DFT results

| Compound | Symmetry | Case | Functional | Remark | Result | experiment |
|---|---|---|---|---|---|---|
| YVO4 | C2/c | Nb substituting for Y, 1 in 4 | B3PW91 | doubtful | calculated maximum bandgap in the neighbourhood of the Fermi energy 2.146 eV | undoped YVO4 (I41/amd): band gap = 3.8 eV |
| ZnW₈N₉ | R3m | two dopants in close proximity | r2SCAN+SOC | doubtful: the average over energy may be far from the value at the Fermi level itself, and can even change the other way | density of states within about 0.4 eV of the Fermi energy 0.391 states/eV per atom | - |